Q: What does r2SCAN on r2SCAN+rVV10 geometries give for an unsupported (111) nanosheet comprising 6 cationic layers of orthorhombic Pca21-HfO2 (polar axis ∥ c, adsorbate-free) (remark: not checked against measurements; includes the effect of the field from its faces' net charge)?
A: The surface excess energy per unit area relative to the parent crystal, averaged over both sides is 1.538 J/m2 and the energy measured from that of the bulk P21/c monoclinic structure is 420.9 meV per cation.

Q: What does r2SCAN+rVV10 give for an unsupported (101) nanosheet comprising 4 cationic layers of orthorhombic Pca21-Hf0.5Zr0.5O2 (clean slab, c as the polar axis, Hf layers alternating with Zr layers) (remark: not checked against measurements; includes the effect of the field from its faces' net charge)?
A: The surface excess energy per unit area relative to the parent crystal, averaged over both sides is 2.073 J/m2 and the energy measured from that of the bulk P21/c monoclinic structure is 1229.3 meV per cation.

Task: estimate the one-shot HSE06 on r2SCAN+rVV10 orbitals and geometries result for a free-standing (111) film of 5 cation layers cut from polar orthorhombic (Pca21) ZrO2 (polar axis c, at +3% biaxial strain, bare) (remark: not checked against measurements; includes the effect of the field from its faces' net charge).
Answer: slab excess energy over the equally strained bulk, divided by the combined area of both faces 1.271 J/m2 and formation energy from unstrained monoclinic (P21/c) bulk 507.2 meV per cation